First-principles data

transition-state theory on RPBE with r2SCAN+rVV10's prefactor predicts that one Mg adatom at the triangular-microfaceted B step of the Ir(111) surface (remark: the same calculation in r2SCAN+rVV10 missed its lab check on barriers) has a per-path rate constant for adatom hopping on the terrace at 25 °C of 2.8e+10 s⁻¹ and a per-path rate constant for adatom hopping on the terrace at 100 °C of 7.3e+10 s⁻¹.

transition-state theory on PBEsol gives an isolated Ag adatom at the A step of stepped Ti(0001) (square microfacet) (remark: the same calculation in r2SCAN+rVV10 missed its lab check on barriers; only a scale, as the barrier is under 3 kT) a per-path rate constant for adatom hopping on the terrace at 25 °C of 1.2e+11 s⁻¹, a per-path rate constant for adatom hopping on the terrace at 100 °C of 2e+11 s⁻¹, a per-path rate constant for adatom hopping on the terrace at 250 °C of 3.6e+11 s⁻¹ and a per-path rate constant for adatom hopping on the terrace at 400 °C of 5e+11 s⁻¹.

transition-state theory on r2SCAN+rVV10 gives a single Co adatom at a close-packed step of Ag(100) (remark: this method missed its lab check on barriers) a per-path rate constant for adatom hopping on the terrace at 25 °C of 26 s⁻¹, a per-path rate constant for adatom hopping on the terrace at 100 °C of 4500 s⁻¹, a per-path rate constant for adatom hopping on the terrace at 250 °C of 1.6e+06 s⁻¹ and a per-path rate constant for adatom hopping on the terrace at 400 °C of 4.1e+07 s⁻¹.

transition-state theory on RPBE with r2SCAN+rVV10's prefactor gives an isolated Al adatom at the A step of stepped Au(111) (square microfacet) (remark: the same calculation in r2SCAN+rVV10 missed its lab check on barriers; a lower site may have been missed; the adatom is metastable, as it's lower once it enters or rearranges the surface; only a scale, as the barrier is under 3 kT) a per-path rate constant for adatom hopping on the terrace at 25 °C of 4.3e+11 s⁻¹, a per-path rate constant for adatom hopping on the terrace at 100 °C of 6.6e+11 s⁻¹, a per-path rate constant for adatom hopping on the terrace at 250 °C of 1.1e+12 s⁻¹ and a per-path rate constant for adatom hopping on the terrace at 400 °C of 1.4e+12 s⁻¹.